Calculated properties

crystal  case  theory  remark  ⁷¹Ga quadrupole coupling constant (C_Q) [MHz]  quadrupolar asymmetry parameter η$_{Q}$
amorphous InGaZnO4 of low density (5.24 g/cm³)  Ga atom (bonded to 4 O; 3.66 Å from the defect) at an O vacancy (charge 0; the missing O was bonded to 2 In and 2 Zn; nearest metals In at 1.5 Å, Zn at 2.3 Å, In at 2.3 Å, Zn at 3.3 Å and Ga at 3.4 Å)  r²SCAN  such values missed their lab check; a learned potential made the glass  16.2  0.61